DFT results

r2SCAN+D3(BJ) gives Sn_Bi in Pt2BiSe3 (space group R-3m, rhombohedral) (substitution level 1/4) a density of states within about 0.4 eV of the Fermi level of 0.412 states/eV per atom.
SevenNet-0 (machine-learned potential) gives Rh substituting for Ir in L12 TaIr3 (space group Pm-3m) (1 in 24) a substitution energy of -0.01 eV.
hybrid DFT (HSE06) predicts that Ti2V2C3N (space group R-3m, rhombohedral) has a density of states within about 0.4 eV of the Fermi level of 0.336 states/eV per atom.
DFT-PBEsol predicts that Zn2Cd4S5Se (space group P1, triclinic) has an electron effective mass of 0.12 electron masses.